ordered Sr0.2Ca0.8S in C2/m, monoclinic | DFT (PBEsol) | transverse wave speed c_T in a polycrystalline solid 3.695 km s⁻¹ | Debye temperature from elastic wave velocities 427.1 K
Ta2Sn3Se10 in P-1, triclinic, Bi_Sn defect (site 1 of 2), 1 in 6 | DFT (LDA) | D(E) averaged from about 0.4 eV below to about 0.4 eV above E_F 0.294 states/eV per atom
YWO4 in Cmmm, orthorhombic, (010) facet, 13.8 Å film | DFT (r2SCAN) | mean NN distance 1.998 Å | geometric slab thickness excluding atomic radii 12.92 Å | minimum atomic pair distance r_min 1.889 Å
Ca6SeTe5 in C2/m, (010) surface, 6.6 Å film | HISS | ionization potential (IP) 4.68 eV
Mg4Pt4Zn3In in P-43m | r2SCAN+D3(BJ)-ATM | mean atomic volume 18.9 Å3/atom
Ir5Co4 in I4/mmm, (110) surface, 11.0 Å film | optB88-vdW (remark: not the ground state) | D(E) averaged from about 0.2 eV below to about 0.2 eV above E_F 1.770 states/eV per atom | spin polarisation near the Fermi level -15.23 % | maximum local spin moment 1.539 μ_B
WC-type NbN in P-6m2, Mo substituting for Nb, 12.5% Mo | DFT (r2SCAN) | D(E) averaged from about 0.4 eV below to about 0.4 eV above E_F 0.158 states/eV per atom
Bi2InS4I in C2/m | DFT (PBEsol) | m_e* 0.35 m_e
WTi5C4Si2 in P3m1, trigonal, Ge_Si defect (next to 6 Ti), 1 in 8 | DFT (r2SCAN) | D(E) averaged from about 0.4 eV below to about 0.4 eV above E_F 0.292 states/eV per atom
Ag3Ni3TeO8 in C2/m, monoclinic | DFT (r2SCAN) (remark: doubtful: the average over energy may be far from the value at the Fermi level itself, and can even change the other way) | spin polarisation near the Fermi level 89.63 %
SrCa2In2As4 in C2/m | PET-OMat-S (machine-learned potential) | Voigt–Reuss–Hill shear modulus 20.75 GPa | Young's modulus E in the Hill approximation 51.84 GPa | ω_max(Γ) of the simulation cell 210.1 cm⁻¹ | formation energy referenced to the C2/m phases of Sr3In2As4 and Ca3In2As4 5.982 meV per atom | Poisson's ratio (Voigt–Reuss–Hill average) 0.249 | longitudinal acoustic velocity (polycrystalline average) 3.797 km s⁻¹
zinc diarsenide in Pna21, orthorhombic | TASK | optical transition energy (median) 4.787 eV